Within HSE06 hybrid DFT, a Cu_{La} center in hexagonal La2O3 (charge +2, spin 1, about C1 symmetry, nucleus: La with 7 O at 2.29 to 2.69 Å, 2.67 Å from the atom with the most spin) (remark: a lower, rearranged state exists) is found to have a Voronoi atomic spin population ρ of 0.014 electrons, a local s-channel spin population (PAW-sphere projection) of 0.001 electrons, a local p-channel spin population (PAW-sphere projection) of 0.012 electrons, an atomic d spin population ρ_d (PAW sphere) of -0.003 electrons and a f-electron spin density integrated over the atomic PAW sphere of 0.003 electrons.
Within r²SCAN on HSE06 geometries, B on C's site next to Sc on Si's site in 4H-SiC (P63mc) (4H polytype, charge -1, spin 1/2, on the hexagonal site of C and the quasi-cubic site of Si, about Cs symmetry, nucleus: C with 4 Si at 1.87 to 1.89 Å, 2.97 Å from the atom with the most spin, mean of 2 alike) is found to have a Voronoi atomic spin population ρ of 0.015 electrons.
The S_{Si}–As_{Si} pair in diamond cubic Si (Fd-3m, no. 227) (charge 0, spin 1/2, about Cs symmetry, nucleus: Si with 1 S at 2.30 Å and 3 Si at 2.33 to 2.35 Å, with the most spin, mean of 2 alike) was studied in r²SCAN on HSE06 geometries (remark: the cell is far too small for this state), where its Voronoi atomic spin population ρ equals 0.096 electrons.
The Mn_{Ga}–Cd_{Ga} pair in wurtzite GaN (P63mc, no. 186) (charge 0, spin 3/2, about Cs symmetry, nucleus: Mn with 4 N at 1.79 to 1.94 Å, part of the defect and with the most spin) was studied in HSE06 hybrid DFT, where its Voronoi atomic spin population ρ equals 3.083 electrons, its local s-channel spin population (PAW-sphere projection) equals 0.021 electrons, its local p-channel spin population (PAW-sphere projection) equals 0.026 electrons and its atomic d spin population ρ_d (PAW sphere) equals 2.981 electrons.
The N_{i}–Sn_{Hf} pair in monoclinic HfO2 (charge +2, spin 1/2, about C1 symmetry, nucleus: Hf with 7 O at 2.02 to 2.26 Å and 1 N at 2.94 Å, 2.94 Å from the atom with the most spin) was studied in HSE06 hybrid DFT, where its Voronoi atomic spin population ρ equals 0.006 electrons, its local s-channel spin population (PAW-sphere projection) equals 0.001 electrons, its local p-channel spin population (PAW-sphere projection) equals 0.001 electrons and its atomic d spin population ρ_d (PAW sphere) equals 0.004 electrons.
S on O's site next to a vacancy of O in α-quartz SiO2 (P3221) (charge +1, spin 1/2, about C1 symmetry, nucleus: S with 2 Si at 2.10 Å, part of the defect, 2.1 Å from the atom with the most spin) was studied in r²SCAN on HSE06 geometries (remark: this charge is never the stable one), where its Voronoi atomic spin population ρ equals 0.103 electrons.
Ag on Si's site in zinc-blende SiGe (F-43m) (an ordered alloy, charge -1, spin 1, about C3v symmetry, nucleus: Si with 4 Ge at 2.39 to 2.41 Å, 3.9 Å from the atom with the most spin, mean of 6 alike) was studied in PBEsol on HSE06 geometries (remark: the ground state is unsure), where its Voronoi atomic spin population ρ equals 0.041 electrons.
A Ru_{Zr} center in monoclinic ZrO2 (P21/c, no. 14) (charge -3, spin 1/2, about C1 symmetry, nucleus: Ru with 4 O at 1.98 to 2.13 Å and 2 Zr at 2.68 to 2.79 Å, part of the defect and with the most spin) was studied in r²SCAN on HSE06 geometries (remark: this charge is never the stable one), where its Voronoi atomic spin population ρ equals 0.907 electrons.